[harmonic transition-state theory on RPBE//rev-vdW-DF2] surface step CH3CH(CH3)NC(CH3)N* + O* → CH3C(CH3)NC(CH3)N* + OH* on the (111) face of copper: log10 of the forward rate constant in s⁻¹ (200 °C, per site at unit coverages) = 4.0, log10 of the forward rate constant in s⁻¹ (300 °C, per site at unit coverages) = 5.5, log10 of the forward rate constant in s⁻¹ (400 °C, per site at unit coverages) = 6.6, log10 of the backward rate constant in s⁻¹ (300 °C, per site at unit coverages) = 0.6
[harmonic transition-state theory on optB88-vdW//rev-vdW-DF2] loss of one H atom from adsorbed AlH(CH3)2Cl to the surface, forming Al(CH3)2Cl* and H*, on Al-terminated Al3Ti(110) (remark: the same calculation in rev-vdW-DF2 missed its lab check on barriers; no saddle was found on the path): log10 of the forward rate constant in s⁻¹ (200 °C) = 11.8, log10 of the forward rate constant in s⁻¹ (300 °C) = 12.3, log10 of the forward rate constant in s⁻¹ (400 °C) = 12.6
[harmonic transition-state theory on rev-vdW-DF2] the reaction Al(N(CH3)2)2(acac)* → Al(N(CH3)2)(acac)* + N(CH3)2* on Al/Rh-terminated RhAl(110), acac: acetylacetonate (remark: this method missed its lab check on barriers): log10 of the forward rate constant in s⁻¹ (200 °C) = 10.3, log10 of the forward rate constant in s⁻¹ (300 °C) = 11.1, log10 of the forward rate constant in s⁻¹ (400 °C) = 11.6, log10 of the backward rate constant in s⁻¹ (300 °C, per site at unit coverages) = 5.7, log10 of the reaction probability per collision from the gas (300 °C) = 0.0
[harmonic transition-state theory on optB88-vdW//rev-vdW-DF2] reaction AlCpCl* → AlCl* + (Cp)* on Al-terminated Al3Ta(110) (remark: the same calculation in rev-vdW-DF2 missed its lab check on barriers): log10 of the forward rate constant in s⁻¹ (200 °C) = 5.5, log10 of the forward rate constant in s⁻¹ (300 °C) = 6.8, log10 of the forward rate constant in s⁻¹ (400 °C) = 7.7, log10 of the backward rate constant in s⁻¹ (300 °C, per site at unit coverages) = 10.5
[harmonic transition-state theory on RPBE//rev-vdW-DF2] N2H4* dissociation to NH2NH* + H* at the (211) surface of rhodium: log10 of the forward rate constant in s⁻¹ (200 °C) = 6.2, log10 of the forward rate constant in s⁻¹ (300 °C) = 7.4, log10 of the forward rate constant in s⁻¹ (400 °C) = 8.3, log10 of the backward rate constant in s⁻¹ (300 °C, per site at unit coverages) = 4.8, log10 of the reaction probability per collision from the gas (300 °C) = -1.9
[harmonic transition-state theory on r²SCAN+rVV10//rev-vdW-DF2] reaction Al(CH3)F2(a) → Al(CH3)F(a) + F(a) on Al-terminated γ-TiAl(110) (remark: the same calculation in rev-vdW-DF2 missed its lab check on barriers; the slab's lower magnetic state isn't used): log10 of the forward rate constant in s⁻¹ (200 °C) = 5.5, log10 of the forward rate constant in s⁻¹ (300 °C) = 6.9, log10 of the forward rate constant in s⁻¹ (400 °C) = 7.8, log10 of the backward rate constant in s⁻¹ (300 °C, per site at unit coverages) = 10.8, log10 of the reaction probability per collision from the gas (300 °C) = 0.0
[harmonic transition-state theory on r²SCAN+rVV10//rev-vdW-DF2] reaction Ir(acac)3* + H* → Ir(acac)2* + Hacac* on Si-terminated IrSi(011) (axes b < a < c), Hacac: acetylacetone (enol), acac: acetylacetonate (remark: the same calculation in rev-vdW-DF2 missed its lab check on barriers; only an estimate, as no saddle converged): log10 of the forward rate constant in s⁻¹ (200 °C, per site at unit coverages) = -7.9, log10 of the forward rate constant in s⁻¹ (300 °C, per site at unit coverages) = -4.1, log10 of the forward rate constant in s⁻¹ (400 °C, per site at unit coverages) = -1.4, log10 of the backward rate constant in s⁻¹ (300 °C, per site at unit coverages) = -31.5
[harmonic transition-state theory on rev-vdW-DF2] Ir(PF3)2(ads) → Ir(PF3)(ads) + PF3(ads) on Ir(111) (remark: this method missed its lab check on barriers; the saddle has no imaginary mode on a rigid slab): log10 of the forward rate constant in s⁻¹ (200 °C) = 7.5, log10 of the forward rate constant in s⁻¹ (300 °C) = 8.3, log10 of the forward rate constant in s⁻¹ (400 °C) = 8.9, log10 of the backward rate constant in s⁻¹ (300 °C, per site at unit coverages) = 8.5
[harmonic transition-state theory on r²SCAN+rVV10//rev-vdW-DF2] surface step CH3C(O)2CHC(CH)O* + O* → CH3C(O)2CHC(C)O* + OH* on the (110) face of molybdenum (remark: the same calculation in rev-vdW-DF2 missed its lab check on barriers): log10 of the forward rate constant in s⁻¹ (200 °C, per site at unit coverages) = -0.4, log10 of the forward rate constant in s⁻¹ (300 °C, per site at unit coverages) = 1.9, log10 of the forward rate constant in s⁻¹ (400 °C, per site at unit coverages) = 3.6, log10 of the backward rate constant in s⁻¹ (300 °C, per site at unit coverages) = 8.9
[harmonic transition-state theory on RPBE//rev-vdW-DF2] decomposition of surface-bound W(CO)5 to surface-bound W(CO)4 and CO on silicon-terminated tetragonal WSi2(112): log10 of the forward rate constant in s⁻¹ (200 °C) = 9.6, log10 of the forward rate constant in s⁻¹ (300 °C) = 10.3, log10 of the forward rate constant in s⁻¹ (400 °C) = 10.8, log10 of the backward rate constant in s⁻¹ (300 °C, per site at unit coverages) = 7.5
[harmonic transition-state theory on r²SCAN+rVV10//rev-vdW-DF2] the reaction Ru(C6H6)(chd)* + O* → Ru(cyclo[CCHCHCHCHCH])(chd)* + OH* on Ru(0001) precovered with 5.0 O per nm², 1.59 nm² cell, chd: 1,3-cyclohexadiene (remark: the same calculation in rev-vdW-DF2 missed its lab check on clean surfaces' barriers; the barrier may be too high, as the path starts above the reactants' lowest state; a lower path, on which other bonds change too, may exist; may be too fast, as any rise to the separated fragments isn't counted): log10 of the forward rate constant in s⁻¹ (200 °C, per site at unit coverages) = -5.4, log10 of the forward rate constant in s⁻¹ (300 °C, per site at unit coverages) = -2.2, log10 of the forward rate constant in s⁻¹ (400 °C, per site at unit coverages) = 0.1
[harmonic transition-state theory on rev-vdW-DF2] formation of F* and Si* from SiF* on Si-terminated TiSi2(111) (Strukturbericht C54) (remark: this method missed its lab check on barriers; the surface itself rearranges): log10 of the forward rate constant in s⁻¹ (200 °C) = 2.8, log10 of the forward rate constant in s⁻¹ (300 °C) = 4.6, log10 of the forward rate constant in s⁻¹ (400 °C) = 5.8, log10 of the backward rate constant in s⁻¹ (300 °C, per site at unit coverages) = 5.3
[harmonic transition-state theory on r²SCAN+rVV10//rev-vdW-DF2] reaction SiCl* → Cl* + Si* on Si/Ti-terminated Ti5Si3(0001) (remark: the same calculation in rev-vdW-DF2 missed its lab check on barriers; run without spin, with rev-vdW-DF2's change with spin added; the program warned about an electronic state; the barrier may be too low, as DFT didn't follow the whole path): log10 of the forward rate constant in s⁻¹ (200 °C) = 11.6, log10 of the forward rate constant in s⁻¹ (300 °C) = 11.8, log10 of the forward rate constant in s⁻¹ (400 °C) = 11.9, log10 of the backward rate constant in s⁻¹ (300 °C, per site at unit coverages) = -1.4
[harmonic transition-state theory on RPBE//rev-vdW-DF2] decomposition of chemisorbed or physisorbed CH3CH(CH2)CH3 to surface-bound CH3C(CH2)CH3 and H on Al/Ni-terminated NiAl(110): log10 of the forward rate constant in s⁻¹ (200 °C) = 6.3, log10 of the forward rate constant in s⁻¹ (300 °C) = 7.5, log10 of the forward rate constant in s⁻¹ (400 °C) = 8.3, log10 of the backward rate constant in s⁻¹ (300 °C, per site at unit coverages) = 4.1
[harmonic transition-state theory on r²SCAN+rVV10//rev-vdW-DF2] reaction Sc(MeCp)3* → Sc(cyclo[C(CH2)CHCHCHCH])(MeCp)2* + H* on Al/Sc-terminated Al3Sc(111) (remark: the same calculation in rev-vdW-DF2 missed its lab check on barriers): log10 of the forward rate constant in s⁻¹ (200 °C) = 1.5, log10 of the forward rate constant in s⁻¹ (300 °C) = 3.6, log10 of the forward rate constant in s⁻¹ (400 °C) = 5.0, log10 of the reaction probability per collision from the gas (300 °C) = -1.6
[harmonic transition-state theory on optB88-vdW//rev-vdW-DF2] the reaction TaBr5* + SiCl3* → TaBr4* + SiBrCl3* on Si-terminated TaSi2(10-12) (remark: the same calculation in rev-vdW-DF2 missed its lab check on barriers; the surface itself rearranges; the barrier may be far too high, as the path may not begin at the reactant's lowest pose; only an estimate, as no saddle converged): log10 of the forward rate constant in s⁻¹ (200 °C, per site at unit coverages) = 2.9, log10 of the forward rate constant in s⁻¹ (300 °C, per site at unit coverages) = 4.7, log10 of the forward rate constant in s⁻¹ (400 °C, per site at unit coverages) = 6.0, log10 of the backward rate constant in s⁻¹ (300 °C, per site at unit coverages) = 7.0